At the optB88-vdW//r2SCAN+rVV10 level, the reaction AlMe3 → AlMe2* + Me* (AlMe3 = trimethylaluminium) at a full inhibitor layer of aniline (bound by aniline → C6H6N* + ½ H2; 1.9 per nm²) on bare Ru(0001) surface (in-plane cell area 1.57 nm²) (remark: not checked against measurements) shows a reaction energy (from the separated reactants to the adsorbed products) of -1.33 eV.
At the PBEsol ΔSCF on r2SCAN+rVV10 geometries level, a Cl atom (in BCl2; bonded to B, and to Al of the surface) of reacted BCl3 (split into BCl2 (on Al and N) and Cl (on Al)) on pristine AlN (10-10) facet (surface concentration Γ = 1.08 nm⁻²) (remark: not checked against measurements; other products may be lower) shows a core-level Cl 2p3/2 binding-energy shift (relative to Cl bonded to B in gaseous BCl3) of -0.69 eV.
At the RPBE-D3//r2SCAN+rVV10 level, NF3 adsorbed on bare monoclinic ZrO2(-111) (coverage 0.75 per nm², reacted: split into NO (with O from the surface, unbound) and 3 × F (on Zr), 3 F-N bonds opened) (remark: not checked against measurements; other products may be lower) shows a reactive adsorption energy from the gas (negative if exothermic) of -5.43 eV.
At the r2SCAN ΔSCF on r2SCAN+rVV10 geometries level, a surface O atom (bonded to 2 H and 2 Al; donating an H bond to I, donating 2 H bonds to O; level with the adsorbate-free surface's top heavy atom) beside reacted HI (split into I (with no bond to the surface) and H (on O)) on hydroxyl-terminated α-Al2O3(0001) at a bridging OH coverage of 15.3 nm⁻² (surface concentration Γ = 0.73 nm⁻²) (remark: its lab check passed, but had no case like this; other products may be lower) shows a core-level O 1s binding energy (from the vacuum level of the adsorbate-free surface, calibrated to one measured line) of 537.52 eV, a core-level O 1s binding-energy shift (relative to the substrate's own line) of 3.28 eV, an initial-state part of the O 1s shift (relative to the substrate's own line) of 2.71 eV and a final-state (screening) part of the O 1s shift (relative to the substrate's own line) of 0.57 eV.